compound & symmetry & observed & method & remark & ΔE$_{f}$ [eV/atom] \\
\hline
tetragonal AgCuZnSiSe$_{4}$ & I-4, No. 82 & - & DFT (r2SCAN) & - & -0.5 \\
tetragonal PtPdZn & I4mm, No. 107 & - & DFT (r2SCAN) & - & -0.5 \\
orthorhombic ordered Mo$_{0.5}$W$_{1.5}$N & Pmm2, No. 25 & - & LAK & doubtful: it includes the strain energy of another functional's geometry & -0.2 \\
RbSnInBr2Cl4 & C2 & - & hybrid DFT (HSE06) & - & -1.3 \\
tetragonal Ir$_{3}$Si & I4/mcm, No. 140 & formation enthalpy -36.7 kcal/mol (298 K) & PET-MAD-S 1.6 (machine-learned potential) & - & -0.4 \\
tetragonal Au$_{2}$In & I4/mcm, No. 140 & - & MS-PBEl & doubtful: it includes the strain energy of another functional's geometry & -0.2 \\
orthorhombic Ga$_{3}$In$_{2}$N$_{4}$Sb & Imm2, No. 44 & - & hybrid DFT (HSE06) & - & -0.1 \\
cubic IrAgCuAl & F-43m, No. 216 & - & DFT (PBEsol) & - & -0.2 \\
orthorhombic Sc$_{2}$SSe$_{2}$ & Immm, No. 71 & - & DFT (PBEsol) & - & -1.8 \\
cubic HfTaNbIr & F-43m, No. 216 & - & OFR2 & - & -0.5 \\
rhombohedral MgSrPdAg & R3m, No. 160 & - & DFT (r2SCAN) & - & -0.4 \\
hexagonal RbAgS & P-6m2, No. 187 & - & SCAN+rVV10 & - & -0.8 \\
Rb7LiO4 & P-43m & - & DFT (LDA) & doubtful: it includes the strain energy of another functional's geometry & -1.3 \\
tetragonal CaNiGeSi$_{2}$ & I4mm, No. 107 & - & DFT (r2SCAN) & - & -0.5 \\
cubic ordered PbGe$_{0.25}$Sn$_{0.75}$ & P-43m, No. 215 & - & rev-vdW-DF2 & - & 0.2 \\
hexagonal CsIBr$_{2}$ & P6$_{3}$/mmc, No. 194 & - & DFT (r2SCAN) & - & -1.2 \\
CuAu-ordered CuInSe$_{2}$ & - & CuInSe2 (I-42d): formation enthalpy -200 kJ/mol & DFT (r2SCAN) & - & -0.6 \\
monoclinic ZnGe$_{2}$O$_{5}$ & C2/c, No. 15 & - & optB88-vdW & doubtful: it includes the strain energy of another functional's geometry & -1.6 \\
trigonal TaW$_{2}$N$_{3}$ & P31m, No. 157 & - & hybrid DFT (HSE06) & - & -0.2 \\
trigonal VW$_{3}$CN$_{3}$ & P3m1, No. 156 & - & BLYP & doubtful: it includes the strain energy of another functional's geometry & -0.4 \\
hexagonal Zr$_{2}$W$_{3}$N$_{5}$ & P-6m2, No. 187 & - & SCAN & - & -0.8 \\
rhombohedral ZrNbP$_{2}$ & R3m, No. 160 & - & optPBE-vdW & - & -1.1 \\
hexagonal LaNiCuSi & P-6m2, No. 187 & - & DFT (PBEsol) & - & -0.5 \\
Ti2Ge & I4/mmm & - & DFT (r2SCAN) & - & -0.6 \\